Calculated properties

| formula | space group | case | theory | remark | result |
|---|---|---|---|---|---|
| cubic IrNbBa2O6 | Fm-3m | substitutional K on the Ba site (KBa), site fraction 1/8 | LDA | doubtful | total magnetic moment per cell 0.088 μB; maximum local spin moment 0.013 μB |
| tetragonal AuMoZr2(110) slab | P4/mmm | 7.2 Å thick film | PBEsol | - | γ_surf 1.9 J/m2 |
| trigonal Zn6CuZr2 | P-3m1 | - | r²SCAN | - | mean atomic volume 16 Å³ per atom |
| tetragonal Ni4PtFeMn4(110) slab | P4/m | 4.7 Å thick film | HSE06 | doubtful: it includes the strain energy of another functional's geometry | γ_surf 1.7 J/m2 |
| tetragonal AgMgBaGe2 | I-4m2 | substitutional Si on the Ge site (SiGe), site fraction 1/10 | r²SCAN | - | lattice parameter along the a axis 4.582 angstrom; cell parameter along the c axis 11.20 angstrom; average distance from the dopant site to its 5 nearest neighbors 2.663 angstrom; lattice volume change on a per-atom basis -0.451 % |
| monoclinic ordered Hg0.4Zn0.3Cd0.3S0.6Te0.4 | Cm | - | LDA | doubtful: it includes the strain energy of another functional's geometry | excess enthalpy over a mechanical mixture of R3m Hg2Cd3S3Te2 and R3m Hg2Zn3S3Te2 0.538 meV per atom |
| trigonal ordered Hf0.6Zr0.4S0.2Se1.8 | P3m1 | substitutional Cl on the Se site (ClSe) (site 1 of 9), site fraction 1/36 | r²SCAN | doubtful: it includes the strain energy of another functional's geometry | substitution energy -0.5 eV |
| monoclinic Y3Se2S2(001) slab | C2/m | 13.6 Å thick film | BEEF-vdW | doubtful: it includes the strain energy of another functional's geometry | γ_surf 0.5 J/m2 |
| monoclinic AgNCO | P21/m | - | PBE0-1/3 | - | theoretical largest energy gap near the Fermi level 5.928 eV; theoretical occupied-unoccupied gap 5.928 eV |
| tetragonal Sn4Co3FeLa4N4 | I-42m | - | HSE06 | doubtful | theoretical Eg 0.0 eV |
| tetragonal Al6Co5Rh | P4/mmm | - | LDA | - | DOS within ~0.4 eV of EF 0.474 states/eV per atom |
| PbO | P63mc | - | TASK | - | electron effective mass 0.54 m_0 |
| rhombohedral Zr6NO | R-3 | substitutional Se on the N site (SeN), site fraction 1/4 | PBEsol | - | DOS within ~0.4 eV of EF 0.676 states/eV per atom |
| TaRh | P4/nmm | neutral Rh vacancy, 32-atom cell | PBEsol | - | DOS within ~0.4 eV of EF 0.831 states/eV per atom |
| monoclinic Co2V | C2/m | - | r²SCAN | doubtful | mean atomic volume 11 Å³ per atom |
| monoclinic Sc6PAs5(010) slab | C2/m | 11.4 Å thick film | PBEsol | - | work function φ 4.3 eV |